[r²SCAN+rVV10] α-cristobalite SiO2(101) slab with 4.9 single Si–OH groups per square nanometer of surface, reaction O-SiH3* + glycol → O-SiH2(OCH2CH2OH)* + H2 (co-reactant's ligand exchange; following O-H* + SiH3(NiPr2) → O-SiH3* + HNiPr2; the grafted Si is bonded to one O of the surface), slab area 1.63 nm² per cell: TS bond length of the new Si-O bond = 1.78 Å, TS bond length of the new H-O bond = 1.25 Å, H–H separation in the transition state (bond formed in the reaction) = 1.10 Å, transition-state O-H bond length, shorter of the two bonds broken = 1.14 Å, interatomic O-H distance at the TS for the longer of two bonds that break = 1.15 Å, TS bond length of the scissile Si-H bond = 1.77 Å